Crystal  Symmetry  Case  Method  Remark  Ionization energy [eV]
LiMgH3  R-3  (11-20) surface, 5.0 Å film  GGA-PBEsol  -  4.87
As$_{2}$BaCdSr(100) surface  Cmc2$_{1}$  4.5 Å film  TM  -  2.57
silicon monotelluride  Cmc2$_{1}$  ultrathin sheet, 1 layer  r2SCAN+D3(BJ)  -  4.61
F$_{6}$MoNa(001) surface  Fm-3m  4.2 Å film  r²SCAN  -  6.02
Ag$_{2}$GeMgSe$_{4}$(100) surface  I-4  8.9 Å film  LDA  -  5.87
BiGeLiTe$_{3}$(11-20) surface  P3m1  6.4 Å film  vdW-DF3-opt2  -  5.00
Ga$_{2}$In$_{2}$S$_{3}$Se  Cm  ultrathin sheet, 2 layers  EV93  doubtful  5.77
double perovskite BiLuO$_{6}$Sr$_{2}$(010) surface  -  8.9 Å film  optB88-vdW  -  5.58
LaSeO3F  P-1  (010) surface, 13.4 Å film  HSE  -  6.16
strontium orthosilicate(010) surface  Fddd  12.7 Å film  r2SCAN+D3(BJ)-ATM  -  5.01
BaPdS$_{2}$  -  slab model of the (110) surface, about 11 Å thick  HSEsol  -  4.17
Al$_{2}$AsInP$_{2}$(010) surface  Cm  10.0 Å film  r²SCAN  -  5.72
ZnInAsTe  R3m  (11-20) surface, 8.6 Å film  GGA-PBEsol  -  5.05
AsBa$_{4}$Br$_{5}$(100) surface  Immm  9.7 Å film  r2SCAN+rVV10  -  3.14
AsP  P2$_{1}$/m  ultrathin sheet, 4 layers  MS1  -  4.99
RaAs2O6  P-31m  (10-11) surface, 10.4 Å film  HISS+SOC  -  8.44